{"formula": "2H-Se₂W", "sg": "P6₃/mmc", "case": "defect pair of a chlorine dopant on a selenium site and a chlorine dopant on a selenium site, 2H polytype, at the measured lattice, charge -1, C2v but nearly D3h symmetry, atom: the other of the defect's two Cl, with 3 W as neighbours", "xc": "r2SCAN", "maximum eigenvalue of the atom's 3×3 on-site Hessian block (all other atoms frozen) [eV/Å²]": 6.58, "on-site force constant along the intermediate principal axis (all other atoms fixed) [eV/Å²]": 5.38, "self-force constant along the softest principal axis with the rest of the lattice frozen [eV/Å²]": 4.67}